Computed values

| compound | symmetry | case | functional | remark | result |
|---|---|---|---|---|---|
| RuCaBN (100) surface | #129 | 7.1-Å-thick slab | GGA-PBEsol | - | surface formation energy 1.83 J/m² |
| Al4Zn3PdCa2 | #115 | neutral Ca monovacancy, 30-atom supercell, referenced to the pure elements | HSE | doubtful: it includes the strain energy of another functional's geometry | formation enthalpy 3.17 eV |
| Bi2Sr4Sb | #122 | neutral Sb monovacancy, 28-atom simulation cell | r²SCAN | - | near-Fermi-level density of states (DOS, window half-width ≈ 0.4 eV) 0.416 states/eV per atom |
| Ni2SrBa3O8 | #38 | - | r²SCAN | - | net spin moment 0.09 μB/atom |
| LiCl | P42/mnm | (100) surface, 13.1 Å film | HSE | - | surface formation energy 0.16 J/m² |
| CoYb3 (100) surface | #62 | 14.3-Å-thick slab | r²SCAN | - | avg. NN distance r_NN 2.741 Å; film thickness (nucleus to nucleus) 13.51 Å; minimum nearest-neighbour distance 2.598 Å |
| Y2MgCa (110) surface | #123 | 5.3-Å-thick slab | HSE | - | calculated energy band gap 0.00 eV |
| LaIr2Ge | I41/amd | Si substituting for Ge, 25% Si | MS1 | - | near-Fermi-level density of states (DOS, window half-width ≈ 0.4 eV) 0.398 states/eV per atom |
| PdY2Se | #166 | substitutional Cl impurity at the Se site, 1/7 substitution | r²SCAN | - | a 3.948 Å; c 21.71 Å; per-atom volume change ΔV/V_0 -0.059 % |
| Ga4Zn5Ag | #166 | - | r²SCAN | doubtful | near-Fermi-level density of states (DOS, window half-width ≈ 0.4 eV) 0.253 states/eV per atom |
| Ta2Sn3Se10 | P-1 | neutral Se-on-Sn antisite (site 2 of 2), 30-atom cell, from the pure elements | r²SCAN | doubtful: it includes the strain energy of another functional's geometry | formation enthalpy 1.92 eV |
| Li6CoO4 | P42/nmc | Mn substituting for Li (site 2 of 2), 4.17% Mn | GGA-PBEsol | - | calculated HOMO-LUMO gap 0.082 eV |
| Mo5V4 | #139 | - | PET-OMat-S (machine-learned potential) | - | softest optical mode frequency at q = 0 (negative if unstable) 137.8 cm⁻¹ |
| CoRhLa6 (10-10) surface | #148 | 9.7-Å-thick slab | HSE | doubtful: it includes the strain energy of another functional's geometry | surface formation energy 0.71 J/m² |
| HgCd3S3Te | #1 | - | Stillinger-Weber (force field) | - | mean atomic volume 27.0 Å³/atom |
| CuSrBaGe (11-20) surface | #160 | 4.3-Å-thick slab | r2SCAN+rVV10 | - | work function 2.54 eV |
| hexagonal digallium trisulfide | - | substitutional Te impurity at the S site (site 3 of 3), 1/18 substitution | r²SCAN | - | a 6.547 Å; c 18.19 Å; average bond length at the dopant site (2 nearest neighbors) 2.499 Å; per-atom volume change ΔV/V_0 2.647 % |
| Zr6VGa2 | - | (10-10) film, about 13 Å thick (on the ordered crystal's own axes), with Al for the outermost Ga | HSE | - | near-Fermi-level density of states (DOS, window half-width ≈ 0.2 eV) 0.609 states/eV per atom; near-E_F spin polarization -11.61 %; largest local spin magnetic moment μ_spin 1.321 μ_B |
| Sc5SiSe4 | - | (100)-oriented film, film thickness ~9 Å, {310}-oriented with respect to the parent cubic axes, S in place of the outermost Se | GGA-PBEsol | - | work function 3.10 eV |
| BiZnAg | #12 | - | AM05 | - | near-Fermi-level density of states (DOS, window half-width ≈ 0.4 eV) 0.269 states/eV per atom |
| A15 PdTi3 | - | substitutional Ta impurity at the Ti site, 1/24 substitution | GGA-PBEsol | - | ΔE_sub 0.15 eV |
| IrPd3In4 | P4/mmm | neutral Pd-on-In antisite (next to 6 In, 4 Ir and 4 Pd), 32-atom cell | r2SCAN+SOC | - | near-Fermi-level density of states (DOS, window half-width ≈ 0.4 eV) 0.355 states/eV per atom |
| Ta3B2 | #127 | substitutional Ni impurity at the Ta site (6-fold site), 1/18 substitution | r2SCAN+rVV10 | - | ΔE_sub 3.17 eV |
| AgIn5 | P4/mmm | - | LDA | - | near-Fermi-level density of states (DOS, window half-width ≈ 0.2 eV) 0.393 states/eV per atom |
| Ni2PtSc3 (101) surface | #123 | 12.0-Å-thick slab | GGA-PBEsol | - | near-Fermi-level density of states (DOS, window half-width ≈ 0.2 eV) 0.703 states/eV per atom |
| PtIr3 (11-20) surface | #166 | 6.8-Å-thick slab | r2SCAN+rVV10 | - | near-Fermi-level density of states (DOS, window half-width ≈ 0.2 eV) 1.327 states/eV per atom |
| Mn2La3Sb3O14 | #166 | - | optPBE-vdW | - | largest local spin magnetic moment μ_spin 4.435 μ_B |
| ZrHfS2Se2 | - | free-standing 2D crystal | r²SCAN | - | a 3.735 Å; lattice constant b 12.91 Å; thickness t measured between outermost atomic centres 3.258 Å |
| Sn2In2AuSb (11-20) surface | #166 | 10.8-Å-thick slab | PET-OMat-S (machine-learned potential) | - | surface formation energy 0.24 J/m² |
| PdBa2Se (11-20) surface | #166 | 9.1-Å-thick slab | HSE | - | EA 2.24 eV |
| Ti3Se4 | #176 | substitutional C impurity at the Se site (6-fold site), 1/16 substitution | HSE | - | ΔE_sub 2.07 eV |
| SbGaTe3 | #11 | free-standing 2D crystal, 1L | rVV10 | - | ionization potential 4.97 eV |